Calculated properties

[rev-vdW-DF2] N2H4 adsorbed on TiN(111), with a full layer of O in the places of the next N, coverage 1.08 per nm², intact (remark: an idealized termination): shortest adsorbate–surface N–Ti distance = 2.22 Å